DFT results

LDA gives Y3AlN (Pm-3m) a formation energy from the elements of -1.1 eV atom⁻¹.
PBEsol gives CoNiFe (Imm2) a formation energy from the elements of 0.0 eV atom⁻¹.